Calculated properties

Q: What does PBEsol give for Ti2PdPt (space group Pmm2)?
A: The crystallographic density D_x is 10.94 g/cm^3, the mean nearest-neighbour (NN) spacing is 2.715 Å, the lattice parameter a is 2.742 Å, the lattice parameter b is 4.567 Å, the c-axis length is 4.817 Å and the mean Pt-site bond distance (CN = 12) is 2.771 Å.

Q: What does rev-vdW-DF2 give for Ba2ScNbO6 (space group Pmm2) (+2.4% biaxial strain in the (010) plane, other dimensions held)?
A: The hole eff. mass (directional harmonic avg.) is 1.783 m₀.

Task: estimate the HSE06@PBE result for NaBiO2 (space group P4mm).
Answer: calculated minimum direct energy gap 2.068 eV

Task: estimate the r²SCAN result for B2 CoGa (space group Pm-3m).
Answer: density of states within about 0.2 eV of the Fermi energy 0.518 states/eV per atom and mean Fermi velocity ⟨v_F⟩ 2.615 10⁵ m/s

Task: estimate the PBEsol result for CrRh3 (space group Pm-3m).
Answer: density of states within about 0.2 eV of the Fermi energy 0.911 states/eV per atom, mean Fermi velocity ⟨v_F⟩ 4.756 10⁵ m/s, spin polarization around the Fermi energy 39.81 % and maximum atom-resolved spin moment 1.663 Bohr magnetons

Q: What does r²SCAN+rVV10 give for WN (space group P63mc) (+2.4% biaxial strain in the (10-10) plane)?
A: The density of states within about 0.2 eV of the Fermi energy is 0.603 states/eV per atom and the mean Fermi velocity ⟨v_F⟩ is 4.350 10⁵ m/s.

Q: What does WC+SOC give for Ag?
A: The density of states within about 0.2 eV of the Fermi energy is 0.269 states/eV per atom and the mean Fermi velocity ⟨v_F⟩ is 13.99 10⁵ m/s.

Task: estimate the PBE result for hexagonal diamond Sn (space group P63/mmc).
Answer: Θ_D (elastic) 198.0 K
As measured, Sn (white, I41/amd) has a Debye temperature of 195 K.